Crystal & Case & Functional & Remark & Result \\
\hline
the reaction SiH4* → SiH3* + H* on Si-terminated C54-TiSi2(111) precovered with 7.3 Cl per nm² & 1.36 nm² cell & r2SCAN+rVV10//rev-vdW-DF2 & the same calculation in rev-vdW-DF2 missed its lab check on clean surfaces' barriers; the layer has a lower arrangement that the search missed; the surface itself rearranges; counts from the reactant's rearranged layer; the top may be too high, as its layer is in a higher form than the reactant's; may include a further rebuilding of the surface; any barrier to entering the layer is left out & TS energy vs. gas-phase reactant 0.34 eV \\
the reaction Si2H6* → SiH3SiH2* + H* on Rh(111) precovered with 4.0 Cl per nm² & 1.01 nm² cell & rev-vdW-DF2 & this method missed its lab check on clean surfaces' barriers; any barrier to entering the layer is left out; the saddle is mainly another motion than the bond's breaking & TS energy vs. gas-phase reactant -0.64 eV \\
elementary step MoO2Br2* → MoOBr2* + O* on Br-covered Mo(110) with 5.3 preadsorbed Br atoms per nm² & surface cell area 1.12 nm² & RPBE//rev-vdW-DF2 & the saddle has no imaginary mode on a rigid slab; the layer rearranges into a higher form than its reference, and a lower one may exist; the top lies below the separated reactants or products & TS energy vs. gas-phase reactant -1.00 eV; TS energy shift, covered minus clean surface, gas-referenced 1.97 eV \\
transfer of an N,N'-diisopropylacetamidinato ligand from Al(iPr-amd)(CH3)2* to the Al/Ni-terminated NiAl(110) surface, leaving Al(CH3)2* & iPr-amd: N,N'-diisopropylacetamidinate & RPBE//rev-vdW-DF2 & - & TS energy vs. gas-phase reactant 1.47 eV \\
reaction Ir(EtCp)(cod)* → Ir(EtCp)* + cod* on Ir(111) precovered with 5.0 O per nm² & 1.61 nm² cell, cod: 1,5-cyclooctadiene & RPBE//rev-vdW-DF2 & the barrier may be too high, as the path starts above the reactants' lowest state; any barrier to entering the layer is left out; DFT didn't follow the whole path & TS energy vs. gas-phase reactant 2.70 eV \\
dissociation step *Al(CH3)2Cl → *Al(CH3)Cl + *CH3 on the (111) facet of Ni & - & optB88-vdW//rev-vdW-DF2 & the same calculation in rev-vdW-DF2 missed its lab check; it probably has a faster way to split & TS energy vs. gas-phase reactant -1.47 eV \\
reaction RuCp2* → Ru(cyclo[CCHCHCHCH])(Cp)* + H* on Ru(0001) precovered with 5.0 O per nm² & surface cell area 1.59 nm² & optB88-vdW//rev-vdW-DF2 & the same calculation in rev-vdW-DF2 missed its lab check on clean surfaces' barriers; any barrier to entering the layer is left out & TS energy vs. gas-phase reactant -0.66 eV \\
surface reaction AlH(CH3)2(ads) → Al(CH3)2(ads) + H(ads) on Al3Sc(111) (Al/Sc termination, Al precoverage 16.4 nm⁻²) & surface cell area 1.16 nm² & RPBE//rev-vdW-DF2 & the barrier may be too high, as the path starts above the reactants' lowest state; counts from the reactant's rearranged layer & TS energy vs. gas-phase reactant -0.53 eV \\
reaction RhH(PF3)4* → RhH(PF3)3* + PF3* on Si-terminated MnP-type RhSi(011) (axes b < a < c) precovered with 5.1 I per nm² & surface cell area 1.58 nm² & RPBE//rev-vdW-DF2 & the layer rearranges into a higher form than its reference, and a lower one may exist; the search may have missed a lower arrangement of the layer & TS energy vs. gas-phase reactant 2.67 eV \\
transfer of a single iodine atom from adsorbed Al(CH3CH(CH2)CH3)I2 to the aluminum-terminated Al3Ti(110) surface leaving adsorbed Al(CH3CH(CH2)CH3)I & - & RPBE//rev-vdW-DF2 & - & TS energy vs. gas-phase reactant -0.82 eV \\
reaction NiCp2* → Ni(cyclo[CCHCHCHCH])(Cp)* + H* on Ni/Si-terminated NiSi(111) precovered with 2.6 H per nm² & surface cell area 1.54 nm² & rev-vdW-DF2 & this method missed its lab check on clean surfaces' barriers; any barrier to entering the layer is left out & TS energy vs. gas-phase reactant -0.50 eV \\
fragmentation of adsorbed CoH(PF3)4 into CoH(PF3)3 and PF3 adspecies on Si-terminated CoSi2(111) & - & RPBE//rev-vdW-DF2 & - & TS energy vs. gas-phase reactant 2.07 eV \\
the reaction SiF2I2* → SiF2I* + I* on Si-terminated tetragonal MoSi2(112) & - & RPBE//rev-vdW-DF2 & - & TS energy vs. gas-phase reactant 0.62 eV \\
loss of chlorine from SiCl3N(C(CH3)(NCH3))(CH3)* to form SiCl2N(C(CH3)(NCH3))(CH3)* and Cl* on the Si-terminated (111) facet of NiSi2 & - & rev-vdW-DF2 & this method missed its lab check; the saddle is mainly another motion than the bond's breaking & TS energy vs. gas-phase reactant -0.30 eV \\
hydrogen transfer from adsorbed Si2H6 to the Si-terminated TiSi(210) surface (b < c < a setting) to form adsorbed SiH3SiH2 & - & RPBE//rev-vdW-DF2 & the barrier may be far too high, as the path may not begin at the reactant's lowest pose & TS energy vs. gas-phase reactant -0.36 eV \\